Computed values

When a Cl atom (bonded to Cl, and to Zr of the surface; accepting an H bond from O) of intact adsorbed Cl2 on hydroxylated monoclinic ZrO₂(1̄11) surface (4.5 bridging OH/nm²) (surface coverage 0.75 nm⁻²) is calculated with HSE06 ΔSCF on r²SCAN+rVV10 geometries (remark: its lab check passed, but had no case like this; at best metastable, as a reacted form is lower; a bond of the surface opens; less sure, as electrons probably drifted into a level that the hole pulls down), the core-level Cl 2p3/2 binding energy (from the vacuum level of the adsorbate-free surface, calibrated to one measured line) is 203.35 eV.

We ran HSE06 ΔSCF on r²SCAN+rVV10 geometries on a Cl atom (bonded to Hf; one of 4 alike) of intact adsorbed HfCl4 on β-Si3N4(0001) with 6.0 Si-H and 6.0 NH per nm² (surface coverage 0.67 nm⁻²) (remark: its lab check passed, but had no case like this) and found that its core-level Cl 2p3/2 binding energy (from the vacuum level of the adsorbate-free surface, calibrated to one measured line) is 204.38 eV.

We ran harmonic transition-state theory on RPBE//rev-vdW-DF2 on the reaction Rh(MeCp)(chd)* → Rh(chd)* + (MeCp)* on Rh(211) precovered with 11.2 H per nm² (1.78 nm² cell, chd: 1,3-cyclohexadiene) (remark: an adsorbate's ring lies on the surface, and has nearly left its metal; may be too fast, as any rise to the separated fragments isn't counted; the reactant is unbound in this method, so this means little) and found that its log10 of the forward rate constant in s⁻¹ (200 °C) is 13.0, its log10 of the forward rate constant in s⁻¹ (300 °C) is 13.1 and its log10 of the forward rate constant in s⁻¹ (400 °C) is 13.1.

We ran r²SCAN+rVV10 on rev-vdW-DF2 geometries on an ordered monolayer of the carboxylic acid C13H10O2 (R-COOH → RCOO* + ½ H2, R = biphenyl-4-yl) on clean Ag(111) (packing density 3.47 molecules/nm², 1 per supercell) (remark: this kind of calculation missed its lab check; such changes were mostly too negative) and found that its change in work function on coating is -0.33 eV.

When a Cr atom (in C5CrO5; bonded to 5 C, and to O of the surface) of the adsorbed product of the step Cr(CO)6 → Cr(CO)5* + CO on α-cristobalite SiO2(101) with 4.9 single silanols per nm² (coverage 0.61 per nm²) is calculated with HSE06 ΔSCF on r²SCAN+rVV10 geometries (remark: not checked against measurements; the product may have lower forms; less sure for a transition metal in a compound), the core-level Cr 2p3/2 binding-energy shift (relative to Cr bonded to 6 C in gaseous Cr(CO)6) is -1.15 eV.

When a Ga atom (neighbours O at 1.90, 1.93, 2.00 and 2.08 Å; H at 1.63 Å; nearest metal Ga at 2.85 Å; 1.63 Å from the defect) at interstitial H (charge -1; as H on metal; nearest metals Ga at 1.6 Å, Ga at 1.6 Å, Ga at 2.9 Å, Ga at 3.0 Å and Ga at 3.3 Å) in amorphous Ga-Zn-O with Ga:Zn = 5:1 is calculated with DFT (r2SCAN) (remark: not checked against measurements; a learned potential made the glass; usually not the lowest form at this charge; without the cell's charged background, about 0.2 eV higher per unit of positive charge; with the core hole its sign may differ), the initial-state Ga 1s binding-energy shift (relative to its element's mean in the defect-free film) is 0.21 eV and the initial-state Ga 1s binding-energy shift (relative to the same atom without the defect) is 0.17 eV.

We ran HSE06 (partly with r²SCAN force constants) + T-matrix and Boltzmann transport on an Au interstitial (Auᵢ) in ZB indium phosphide (+1 charge state, 1 × 10²⁰ defects per cm³, at 300 K within the relaxation time approximation, excluding scattering by free carriers) (remark: the same calculation in r2SCAN missed its lab check on dopants that give free carriers; the defect's scattering is probably a little low; rough, as an atom is too loosely held to be harmonic) and found that its phonon frequency (below which 50% of the heat is carried) is 0.77 THz and its phonon mean free path (below which 50% of the heat is carried) is 360 nm.

When a Zn atom (bonded to 4 O at 1.93 to 2.04 Å) in amorphous indium gallium zinc oxide with an atomic ratio of In:Ga:Zn = 5:1:6 (quenched sample no. 5, free of defects) is calculated with HSE06 on r²SCAN geometries (remark: such values missed their lab check; a learned potential made the glass), the quadrupole coupling C_Q of ⁶⁷Zn is -16.3 MHz.

We ran rev-vdW-DF2 on HBr on the Si/Ti-terminated C54 TiSi₂(131) surface (a < b < c setting) (remark: some starts fell apart, so it may be short-lived) and found that its net Bader charge on the adsorbate is 0.00 e and its work function change on adsorption (one adsorbate per 1.11 nm²) is -0.41 eV.

We ran ωB97M-V//r²SCAN+rVV10 on the reaction Zr(C2H5)* + 3 F* → Zr vacancy + ZrF3(C2H5)(g) at a top Zr atom (originally bonded to 6 F) on amorphous ZrF₄ (a-ZrF₄) (A = 1.39 nm² per surface cell) (remark: not checked against measurements; one site of one small amorphous model) and found that its desorption energy of the etch product is 3.05 eV.

When polar orthorhombic (Pca21) Hf0.5Zr0.5O2 with C on 1.56% of the anion sites and compensating vacancies on 1.56% of the O sites (stress-free, one quasi-random Hf16Zr16CO62 cell, uniform polarization reversal with oxygen crossing the cation planes, through Pbcm) is calculated with r²SCAN+rVV10, the mean travel of the anions relative to the cations is 0.750 Å and the effective charge of an anion over its travel is -2.10 e.

When a Ga atom (with a share of the trapped electrons; neighbours O at 1.87, 1.91 and 1.98 Å; nearest metal In at 2.68 Å; 1.53 Å from the defect) at an O vacancy (charge 0; the missing O was bonded to 2 In, 1 Ga and 1 Zn; nearest metals Ga at 1.5 Å, In at 2.1 Å, In at 2.6 Å, Zn at 2.9 Å and Zn at 3.0 Å) in amorphous indium gallium zinc oxide with an atomic ratio of In:Ga:Zn = 3:2:1 is calculated with DFT (r2SCAN) (remark: a learned potential made the glass), the gain of s electrons in the atom's sphere (relative to the same atom without the defect) is 0.15.

We ran ωB97M-V/SMD//B3LYP-D4 on the reaction in water in which HF, acting with HCl, cleaves the Si–O bond of a Si(OSiH₃)(OH)₂-OH cluster used to model SiO₂ (associative mechanism, 3 additional explicit waters, preformed etchant complex at 1 mol/L) (remark: this method missed its lab check; the change with temperature is unreliable) and found that its Gibbs energy barrier at 80 °C (largest rise from the reactants or any minimum reached first) is 67.1 kJ/mol and its log10 of the Eyring rate per bond in s⁻¹ (80 °C, 1 mol/L of preassociated etchant) is 2.9.

We ran DFT-PBEsol on Lu-substituted polar orthorhombic Hf₀.₅Zr₀.₅O₂ with Lu on 6.25% of cation sites and 1.56% of the O sites vacant to compensate it ((001) film, -2% biaxial strain, Hf₁₅Zr₁₅Lu₂O₆₃ SQS cell, homogeneous polarization switching via Pbcm with O crossing the cation planes) (remark: not checked against measurements) and found that its switching barrier is 134.6 meV per formula unit, its energy of the reversed state relative to the start, with the dopants left in place is 2.3 meV per formula unit and its spontaneous polarization (half the charge switched along c) is 65.8 μC/cm².

When P-doped ZnSe (F-43m, 6.25% of Se sites substituted, 1.4×10²¹ cm⁻³) (neutral dopants arranged periodically, fixed undoped r2SCAN cell, without spin-orbit interaction) is calculated with LAK on r²SCAN geometries (remark: not checked against measurements), the Fermi level below the valence band edge (undoped host with as many holes in rigid bands) is 0.220 eV and the density of states at the Fermi level (undoped host with as many holes in rigid bands) is 9.7e+21 per eV per cm³.

We ran r²SCAN on HSE06 geometries on Be on Ga's site next to Si on Ga's site in β-Ga2O3 [C2/m] (charge +1, spin 1/2, on the Ga site with 4 O at a mean 1.84 Å and the Ga site with 4 O at a mean 1.84 Å, about Cs symmetry, nucleus: Ga with 4 O at 1.83 to 1.87 Å, 3.37 Å from the atom with the most spin, mean of 2 alike) (remark: the isotropic part lacks core polarization; in a test radical the isotropic part was over 25% off the all-electron value) and found that its isotropic ⁶⁹Ga hyperfine coupling a is -6.47 MHz and its axial ⁶⁹Ga hyperfine coupling b (A∥ = a + 2b) is 0.39 MHz.